Simulation summary

## BaHfS₃ (Pnma), temperature: 600, bands: hse06, carriers: electrons, doping: 19
perturbation theory (r2SCAN) results
electronic relative permittivity εel provided to AMSET: 7.7

## Sc₆CrS₈ (I4/mmm)
r2SCAN, for the best-conducting or the mean polarisation results
remark: above a zero of ε1 at 2.02 eV that is too damped to count
lowest plasmon energy (best-conducting or mean polarization): 19.62 eV

## InSb₃O₆ (Ia-3)
DFT-HSE06 results
calculated min. direct gap: 2.94 eV

## Pt2IrTe4 (R-3m)
r2SCAN+rVV10 results
ρ: 11.07 g/cm³
formation energy ΔEcp relative to the most competing phases: 41 meV atom⁻¹
cohesive energy: 4.60 eV/atom
N(EF): 0.58 per eV per atom

## Ta₃Be₂GaC (F-43m)
r2SCAN, intrinsic part, bands filled at 300 K results
σSH (r2SCAN, spin ∥ spin current): 0 ħ/e S/cm
spin Hall conductivity (r2SCAN): -1617 ħ/e S/cm

## Ag₂Ti₂VO₆(PO₄) (P2₁), (100)-oriented surface
r2SCAN+rVV10 results
surface energy per unit area: 0.68 J/m^2

## VRu₃C (Pm-3m), (100)-oriented surface
DFT-r2SCAN results
surface energy per unit area: 1.80 J/m^2

## La₂IrSi₃ (P6/mmm)
DFT-r2SCAN results
resistivity ρ at 300 K: 40.4 micro-ohm cm

## MgZr₂N₃ (P-3m1)
DFT-r2SCAN results
modulus of rigidity: 146 GPa
elastic modulus: 355 GPa

## Li₅Al₃B₂Te₁₀ (I-4), gap: own, wavelength: 532, thickness: 500
DFT-r2SCAN results
calculated offset of the absorption edge above Eg: 0.37 eV
calculated Kane energy at the minimum direct band gap: 0.00 eV
real part of the complex refractive index at 532 nm: 2.58
birefringence at a wavelength of 532 nm: 0.046

## TlAgS (Pbca), temperature: 300
Boltzmann equation in the hybrid HSE06 results
mean ratio of phonon linewidth to phonon frequency at 300 K from the Boltzmann equation with HSE06 force constants: 12.90 %

## Os₂TiAl (Fm-3m)
DFT-r2SCAN results
magnetic moment per atom: 0.00 μ_B/atom

## PdAu₂Be₃ (Cmcm)
DFT-r2SCAN results
V/N: 12.2 Å³ per atom

## CsAl(CN2)2 (P4122)
DFT-HSE06 results
calculated bandgap: 5.21 eV

## Ge₂SiAs (R-3)
r2SCAN+D4 results
bulk elastic modulus: 62 GPa

## Sm₄Al₂O₉ (P2₁/c)
DFT-r2SCAN results
bulk elastic modulus: 135 GPa

## Hf₃Be₂C₄ (C2/c)
DFT-r2SCAN results
E_f: -0.44 eV/atom

## antiperovskite Ca₃BiN, (211)-oriented surface
DFT-r2SCAN results
surface energy per unit area: 1.02 J/m^2

## NaAgSb₂ (P2₁2₁2₁)
DFT-HSE06 results
calculated bandgap: 0.56 eV

## Ba₁₂Rh₅Ag (C2/m)
r2SCAN+rVV10 results
modulus of rigidity: 5 GPa
elastic modulus: 14 GPa

## t-HfO₂
DFT-PBEsol results
E_f: -3.52 eV/atom
measured: HfO2 (phase not stated): formation enthalpy = -1140 kJ/mol, or -3.93 eV/atom (293 K)

## cassiterite (SnO₂)
DFT-r2SCAN results
bulk elastic modulus: 207 GPa
measured: bulk modulus = 203 GPa (polycrystal, 293 K, adiabatic)

## HgGaAlSiAs₄ (Pc)
DFT-HSE06 results
calculated bandgap: 1.54 eV

## WC-type CrC (P-6m2)
DFT-r2SCAN results
r2SCAN resistivity of a square wire of width 8 nm at 300 K, including any spin-orbit correction: 15.6 micro-ohm cm
Drude relaxation time at 300 K (r2SCAN, with any spin-orbit correction): 25.1 fs
phonon contribution to the resistivity at 77 K from Ziman's formula with the r2SCAN functional and any spin-orbit coupling (SOC) correction: 0.29 micro-ohm cm
ħω_p (r2SCAN, incl. any SOC correction): 3.87 eV
temperature coefficient of the phonon-limited resistivity at 300 K (r2SCAN, with any spin-orbit correction): 0.588 % per K
maximum-to-minimum directional resistivity ratio from r2SCAN with any spin-orbit coupling correction: 1.37

## Cu₂BeO₃ (Pmmn)
r2SCAN+U+rVV10 results
magnetic moment per atom: 0.00 μ_B/atom

## CdSbP (P4₁2₁2), temperature: 300
derived from AMSET without the carriers' screening of phonons (r2SCAN's bands fitted to HSE06's, with spin-orbit coupling), and from the phonons' Boltzmann equation (r2SCAN) results
peak n-type ZT at 600 K with the lattice thermal conductivity scaled from 300 K: 0.71

## Cu₂Ta₄O₁₁ (P2₁)
r2SCAN+U results
ρ: 8.13 g/cm³
formation energy ΔEcp relative to the most competing phases: 47 meV atom⁻¹

## V₃B₈ (Fmmm), spin-orbit: if heavy
r2SCAN with the coupling to phonons results
linear specific heat coefficient γel (r2SCAN, incl. any SOC correction): 9.62 mJ/(mol K²)

## Cd₂InAsS₂ (Cmc2₁), (100)-oriented surface
r2SCAN+rVV10 results
surface energy per unit area: 0.56 J/m^2

## Zr₂TiN₄ (Pnma), (101)-oriented surface
DFT-r2SCAN results
surface energy per unit area: 1.66 J/m^2

## Cu₂TiSe₃ (Pmmn)
r2SCAN+rVV10 results
V/N: 21.4 Å³ per atom

## InBP₂ (I-42d)
r2SCAN+rVV10 results
bulk elastic modulus: 108 GPa